DFT results

UCo (I213) (no spin) was studied in r2SCAN meta-GGA, where its volumetric mass density equals 16.09 g cm⁻³, its cohesive energy equals 5.22 eV atom⁻¹ and its total density of states (TDOS) at EF equals 0.834 per eV per atom. In experiments on UCo (body-centered cubic, I213), the density is 15.37 g/cm³. Within MPB, on r2SCAN with the gap of HSE06, AgCuZnSiTe4 (I-4) is found to have a minimum waveguide pitch (two guides, λ = 1550 nm) of 1145 nm.